Simulation summary

derived from AMSET without the carriers' screening of phonons (r²SCAN's bands fitted to HSE06's, with spin-orbit coupling), and from the phonons' Boltzmann equation (r²SCAN) predicts that stannite-type silver zinc tin sulfide has a figure of merit zT at 600 K and optimal electron doping, with κ_l scaled from its 300 K value of 0.371.

derived from AMSET without the carriers' screening of phonons (r²SCAN's bands fitted to HSE06's, with spin-orbit coupling), and from the phonons' Boltzmann equation (r²SCAN) gives CuGaSeS (No. 9) (temperature: 300) a figure of merit zT at 600 K and optimal electron doping, with κ_l scaled from its 300 K value of 0.109.

derived from AMSET without the carriers' screening of phonons (r²SCAN's bands fitted to HSE06's, with spin-orbit coupling), and from the phonons' Boltzmann equation (r²SCAN+rVV10) predicts that CaHgCd2Se4 (No. 121) has a figure of merit zT at 600 K and optimal electron doping, with κ_l scaled from its 300 K value of 0.411.

derived from AMSET without the carriers' screening of phonons (r²SCAN's bands fitted to HSE06's, with spin-orbit coupling), and from the phonons' Boltzmann equation (r²SCAN) gives Rb2Te3 (No. 62) a figure of merit zT at 600 K and optimal electron doping, with κ_l scaled from its 300 K value of 1.533.

derived from AMSET without the carriers' screening of phonons (r²SCAN's bands fitted to HSE06's, with spin-orbit coupling), and from the phonons' Boltzmann equation (r²SCAN) gives stannite Cu2HgGeS4 a figure of merit zT at 600 K and optimal electron doping, with κ_l scaled from its 300 K value of 0.323.

derived from AMSET without the carriers' screening of phonons (r²SCAN's bands fitted to HSE06's, with spin-orbit coupling), and from the phonons' Boltzmann equation (r²SCAN) predicts that AgZn2InS4 (No. 121) has a figure of merit zT at 600 K and optimal electron doping, with κ_l scaled from its 300 K value of 0.1372.

derived from AMSET without the carriers' screening of phonons (r²SCAN's bands fitted to HSE06's, with spin-orbit coupling), and from the phonons' Boltzmann equation (r²SCAN) predicts that BeZnSi2P4 (I-42m) (temperature: 300) has a figure of merit zT at 600 K and optimal electron doping, with κ_l scaled from its 300 K value of 0.0922.

derived from AMSET without the carriers' screening of phonons (r²SCAN's bands fitted to HSE06's, with spin-orbit coupling), and from the phonons' Boltzmann equation (r²SCAN) gives Sc4SeS5 (No. 12) a figure of merit zT at 600 K and optimal electron doping, with κ_l scaled from its 300 K value of 0.114.

derived from AMSET without the carriers' screening of phonons (r²SCAN's bands fitted to HSE06's, with spin-orbit coupling), and from the phonons' Boltzmann equation (r²SCAN+rVV10) predicts that wurtzite-stannite Cu2CdSiSe4 has a figure of merit zT at 600 K and optimal electron doping, with κ_l scaled from its 300 K value of 0.244.

derived from AMSET without the carriers' screening of phonons (r²SCAN's bands fitted to HSE06's, with spin-orbit coupling), and from the phonons' Boltzmann equation (r²SCAN) predicts that Mg3ZnS4 (No. 215) has a figure of merit zT at 600 K and optimal electron doping, with κ_l scaled from its 300 K value of 0.0199.

derived from AMSET without the carriers' screening of phonons (r²SCAN's bands fitted to HSE06's, with spin-orbit coupling), and from the phonons' Boltzmann equation (r²SCAN) gives Mg2GaPN4 (No. 7) (temperature: 300) a figure of merit zT at 600 K and optimal electron doping, with κ_l scaled from its 300 K value of 0.0083.